DFT results

- a free-standing (-111) film of 6 cation layers cut from monoclinic (P21/c) HfO2, bare, doped with 2 Y for Hf and 1 O vacancy per 44 Å² cell, dopants in the outermost cation layer: one-shot HSE06 on r2SCAN+rVV10 orbitals and geometries (remark: the same calculation in r2SCAN+rVV10 missed its lab check) dopant segregation energy E_seg referenced to the film's middle layers (negative when segregation is favoured) -1.155 eV per Y
- otherwise H-terminated Ge(001)-(2×1), reaction Ge2H6(g) → GeH3* + GeH3* (dissociative adsorption; GeH3 goes to the Ge atom and GeH3 to the Sn atom) at neighbouring atoms of two dimers in one row (bare Ge and bare Sn), A = 2.56 nm² per surface cell: rev-vdW-DF2//r2SCAN+rVV10 (remark: not checked against measurements) adsorption energy before reaction (negative if bound) -0.46 eV, reaction energy ΔE, separated reactants → product -1.65 eV
- Mo (Im-3m, cubic), ordered alloy formed by replacing 1 out of every 16 Mo atoms with Pt, neutral Mo15Pt supercell, space group Pm-3m: RPBE average lattice parameter a referred to the host unit cell 3.177 Å
- dissociation of adsorbed RuCl into adsorbed Ru and adsorbed Cl on Al/Ru-terminated RuAl(110): RPBE//rev-vdW-DF2 (remark: this method puts whole depositions too far uphill) reaction energy E_rxn, non-interacting separate adsorbates 0.52 eV
- amorphous SiOₓ with x = 1.75 (modelled as Si40O70), reaction Si-O + HBr → Si-Br + H-O of one molecule with one Si-O bond, at one 1.63 Å bond picked as typical, with the attacked Si bonded to 4 O, and the leaving O to 2 Si at an angle of 137° to the bond: r2SCAN+rVV10 (remark: the glass is a bond-switching model; rough, as the saddle's unstable mode wasn't resolved) zero-point energy (ZPE) contribution to the transition state energy, referenced to the isolated molecule and the empty glass 0.10 eV
- single GaSe-type AlS layer on a single PtS2 layer in parallel orientation and AbC AbbA registry, stacking notation starts at the bottom, capitals mark anions, common in-plane lattice imposed on the layers: LDA (remark: not checked against measurements) d_int (distance between the layers' facing atomic planes) 2.836 Å, potential step ΔV (upper minus lower vacuum) 331.9 mV, interlayer shear mode frequency in the rigid-layer approximation 24.0 1/cm, out-of-plane rigid-layer mode frequency 32.7 1/cm
- monoclinic HfO2 (P21/c), vacancy of O next to a vacancy of O, on the O site with 3 Hf neighbours at a mean 2.08 Å and the O site with 3 Hf neighbours at a mean 2.08 Å, net spin 1 μB at charge +3 and 0 μB at charge +2: HSE06 (remark: the pair isn't bound at some charges; such values missed their lab check) luminescence band width at 0 K for capture of an electron by the defect with charge +3 0.45 eV
- an N dangling bond (backed by two Ga and one Al) with added H near the interface of Si3N4 on the polar faces of Al0.25Ga0.75N, 1.1 Å into the Al0.25Ga0.75N from interface 2, the N face, (000-1), of Al0.25Ga0.75N against Si3N4: r2SCAN (remark: one site in one model; this method missed its lab check) d(N-H), q = 0 1.023 Å, harmonic wavenumber of the N-H stretching vibration for charge state 0 3405 1/cm, anharmonic N–H stretching frequency, charge state 0 3254 1/cm, N-D stretch frequency in the harmonic approximation, charge state 0 2488 1/cm, anharmonic N-D LVM wavenumber, q = 0 2407 1/cm
- amorphous Ga-Zn oxide (Ga:Zn = 1:5), O atom (bonded to 4 Zn; 3.02 Å from the defect) at an O vacancy (charge 0; the missing O was bonded to 1 Ga and 2 Zn; nearest metals Ga at 1.5 Å, Zn at 1.5 Å, Zn at 2.2 Å, Zn at 3.2 Å and Zn at 3.6 Å): LAK on r2SCAN geometries (remark: such values missed their lab check; a learned potential made the glass) C_Q (e²qQ/h) of ¹⁷O 3.59 MHz
- a-Ga2O3, Ga atom (bonded to 4 O; 3.05 Å from the defect) at interstitial H (charge -1; as H on metal; nearest metals Ga at 1.6 Å, Ga at 2.3 Å, Ga at 3.0 Å, Ga at 3.1 Å and Ga at 3.2 Å): r2SCAN (remark: not checked against measurements; a learned potential made the glass; usually not the lowest form at this charge; without the cell's charged background, about 0.2 eV higher per unit of positive charge; with the core hole its sign may differ) Ga 1s binding energy shift in the initial-state approximation, relative to the Ga mean in the pristine film -0.02 eV, Ga 1s binding energy shift in the initial-state approximation, relative to the same atom without the defect 0.39 eV
- N dangling bond (backed by two Si) with S in place of the N near the interface of Si3N4 on Si(001), z = 0.4 Å into amorphous Si3N4, with z = 0 at interface 1: HSE06 (remark: one site in one model; its depth differs with its charge) total spin magnetization in charge state +2 0.00 μB, nearest-neighbor distance of the S atom, to N, charge state +2 1.788 Å, IAO charge of the S atom, charge state +2 0.05 e
- normal As-As bond with an extra N atom near the Al2O3/In0.5Ga0.5As(001) interface with As termination, interface 1 (Al2O3 on the upper As-terminated In0.5Ga0.5As(001) face), 1.2 Å into the In0.5Ga0.5As: HISS (remark: one site in one model; shallow levels aren't counted; includes a wider rearrangement of the stack) stable charge state at the VBM of In0.5Ga0.5As 1 e, most stable defect charge when the Fermi energy is at the bottom of the In0.5Ga0.5As conduction band -1 e
- gas-phase abstraction Ni(Me-amd)2 + OH → Ni(CH3NC(CH2)NCH3)(Me-amd) + H2O, Me-amd: N,N'-dimethylacetamidinate: transition-state theory with Eckart tunneling on PW6B95-D3(BJ)//ωB97X-D3(BJ) (remark: not checked against measurements; overstated, as the saddle lies below the reactants) log10 of the high-pressure-limit rate constant (cm³ molecule⁻¹ s⁻¹) at 100 °C -9.3, log10 of the high-pressure-limit rate constant (cm³ molecule⁻¹ s⁻¹) at 200 °C -9.2, log10 of the high-pressure-limit rate constant (cm³ molecule⁻¹ s⁻¹) at 300 °C -9.4, log10 of the high-pressure-limit rate constant (cm³ molecule⁻¹ s⁻¹) at 400 °C -9.9
- exit-channel complex of the gas-phase protolysis Hf(N(CH3)2)4 + N2H4 ⟶ Hf(N(CH3)2)3(NH2NH) + HN(CH3)2, spin-zero state: ωB97X-D3(BJ) entropy relative to the separated reactants at 298 K and 1 bar -192.4 J/(mol K), Hirshfeld fragment charge (first reactant) -0.01 e
- an O vacancy with added H near the interface of amorphous La2O3 on amorphous HfO2, 0.5 Å into the amorphous HfO2 from interface 1: HSE06 (remark: one site in one model; the passivant doesn't stay bonded at the defect) total spin magnetization in charge state +2 1 μB, nearest-neighbor distance of the H atom, to O, charge state +2 0.992 Å, IAO charge of the H atom, charge state +2 0.32 e, highest Hirshfeld atomic spin density, on Hf, q = +2 0.41 μB
- 2D heterojunction of monolayer InSe and polar α-In2Se3-structured monolayer Ga2Te3, 1×1 overlayer on a 1×1 polar substrate strained to fit, tetrahedral side up, substrate P↑ (toward InSe): optB86b-vdW (remark: not checked against measurements; rough, as the gap is nearly or fully closed) conduction band offset of InSe relative to the polar layer 0.016 eV, conduction-band minimum (CBM) energy of InSe, with the vacuum level below the polar layer set to zero -5.016 eV
- W (Im-3m, cubic), substrate-free layer, 1.12 nm thick, parallel to the (110) plane, 5 atomic layers thick, top surface covered by an ordered fluorine overlayer at 7 atoms nm⁻²: r2SCAN z(F) − z(highest film atom) 1.59 Å, shortest F(ads)–W interatomic distance 2.13 Å
- zinc-blende Si0.5Ge0.5, point defect Pd_Si, an ordered alloy, charge +1, spin 1/2, about C3v symmetry, nucleus: Si with 4 Ge at 2.39 to 2.41 Å, 6.19 Å from the atom with the most spin, mean of 3 alike: DD-PBE0 on HSE06 geometries (remark: sensitive to the k-mesh; the isotropic part lacks core polarization) ²⁹Si isotropic hyperfine coupling constant -17.9 MHz, anisotropic ²⁹Si hyperfine constant b (A∥ = a + 2b) -4.33 MHz
- H diffusion along the Σ3(111)[1-10] symmetric tilt GB in fcc Cu: r2SCAN (remark: this method missed its lab check) hydrogen interstitial migration energy in the [1-10] direction 0.36 eV, hydrogen interstitial migration energy in the [11-2] direction 0.36 eV
- Cu2O (Pn-3m), vacancy of O next to interstitial H, charge -1, C2v symmetry, local vibrational mode: the highest of 2: RPBE at r2SCAN's lattice harmonic frequency calculated in the 72-atom host supercell with one k-point 1240 1/cm
- amorphous InZnO_x (In/Zn = 1/2), In atom (bonded to 5 O; 3.42 Å from the defect) at an O vacancy holding one H (charge +1; as H on metal; the missing O was bonded to 1 In and 3 Zn; nearest metals Zn at 1.9 Å, Zn at 1.9 Å, In at 2.4 Å, Zn at 2.8 Å and In at 3.0 Å): r2SCAN (remark: such values missed their lab check, which had only other elements; a learned potential made the glass; includes a lasting rearrangement of the glass) indium-115 quadrupolar coupling C_Q -280 MHz, EFG tensor asymmetry 0.87
- a-In–Ga–Zn–O with cation ratio In:Ga:Zn = 4:2:3, O atom (neighbours In at 2.06 Å (which has 5 O), In at 2.15 Å (6 O), In at 2.25 Å (5 O)), melt-quench model no. 6, without defects, 1 eV smearing, energy calibration from the experimental ZnO peak position: LAK with a full core hole on r2SCAN geometries (remark: not checked against measurements; a learned potential made the glass) maximum cross-section σ_max of the 1st of 5 O K-edge absorption peaks 1.02 Mb, absolute height of the 2nd of 5 peaks in the oxygen K-edge absorption spectrum 0.65 Mb, O K-edge absorption cross section at the 3rd of 5 peaks 0.42 Mb, maximum cross-section of the 4th of 5 peaks in the O K-edge absorption spectrum 0.41 Mb, maximum cross-section of the 5th of 5 peaks in the O K-edge absorption spectrum 0.42 Mb
- Hf(NMe2)4 adsorbed on GaAs(110), with one OH on each top Ga and one H on each top As, molecularly adsorbed at 0.74 per nm²: ωB97M-V//r2SCAN+rVV10 (remark: not checked against measurements; the surface is metastable, as it has a lower form; at best metastable, as a reacted form is lower in r2SCAN+rVV10; a bond of the surface opens) adsorption energy (negative if bound) -2.03 eV
- isolated slab with 6 metal-atom layers built from bulk ferroelectric Pca21 ZrO2 in the (100) orientation, polarization along c, 1×2 supercell, unpassivated, 1 Si on Zr sites per 51 Å², in the central layers: r2SCAN+rVV10 (remark: not checked against measurements; includes the doped film's leaving its phase) average bond-vector distortion on doping, cation layer 1 from the surface, two-face average 0.22 Å, average bond-vector distortion on doping, cation layer 2 from the surface, two-face average 0.38 Å, average bond-vector distortion on doping, cation layer 3 from the surface, two-face average 0.43 Å